First-principles data

Q: What does r²SCAN give for an O atom (bonded to 3 Ga; 3.89 Å from the defect) at interstitial H (charge +1; as a hydroxyl; nearest metals Ga at 2.5 Å, Ga at 2.5 Å, Ga at 2.8 Å, Ga at 2.9 Å and Ga at 3.2 Å) in amorphous Ga2O3 (remark: not checked against measurements; a learned potential made the glass; includes a lasting rearrangement of the glass; without the cell's charged background, about 0.2 eV higher per unit of positive charge; with the core hole its sign may differ)?
A: The initial-state O 1s binding-energy shift (relative to its element's mean in the defect-free film) is 0.87 eV and the initial-state O 1s binding-energy shift (relative to the same atom without the defect) is 0.18 eV.

Q: What does r²SCAN give for an O atom (bonded to 3 In; 2.82 Å from the defect) at an O vacancy (charge +2; the missing O was bonded to 4 In; nearest metals In at 2.2 Å, In at 2.6 Å, In at 2.7 Å, In at 2.8 Å and In at 3.6 Å) in amorphous In2O3 (remark: not checked against measurements; a learned potential made the glass; includes a lasting rearrangement of the glass; without the cell's charged background, about 0.2 eV higher per unit of positive charge; with the core hole its sign may differ)?
A: The initial-state O 1s binding-energy shift (relative to its element's mean in the defect-free film) is 0.06 eV and the initial-state O 1s binding-energy shift (relative to the same atom without the defect) is 0.36 eV.

Task: estimate the r²SCAN result for an O atom (bonded to 2 In and 1 Ga; 2.02 Å from the defect) at interstitial H (charge +1; as a hydroxyl; nearest metals Ga at 2.6 Å, In at 2.7 Å, In at 2.8 Å, In at 2.8 Å and Ga at 3.1 Å) in amorphous indium-gallium oxide (2:1 In:Ga) (remark: not checked against measurements; a learned potential made the glass; without the cell's charged background, about 0.2 eV higher per unit of positive charge; with the core hole its sign may differ).
Answer: initial-state O 1s binding-energy shift (relative to its element's mean in the defect-free film) 0.06 eV and initial-state O 1s binding-energy shift (relative to the same atom without the defect) 0.34 eV

Q: What does r²SCAN give for an O atom (bonded to 2 In and 1 Ga; 2.75 Å from the defect) at an O vacancy with one H 2.0 Å away (charge -1; as H on metal; the missing O was bonded to 3 In and 1 Ga; the metals nearest to the vacant site are Ga at 1.8 Å, In at 1.8 Å, In at 2.2 Å, In at 2.4 Å and Ga at 3.8 Å) in amorphous In-Ga-Zn-O (In:Ga:Zn = 3:2:1) (remark: not checked against measurements; a learned potential made the glass; it may ionize in a larger cell; metals trap two of the electrons, and in HSE06 such forms are almost never as stable as charge +1; without the cell's charged background, about 0.2 eV higher per unit of positive charge; with the core hole its sign may differ)?
A: The initial-state O 1s binding-energy shift (relative to its element's mean in the defect-free film) is -0.57 eV and the initial-state O 1s binding-energy shift (relative to the same atom without the defect) is -0.28 eV.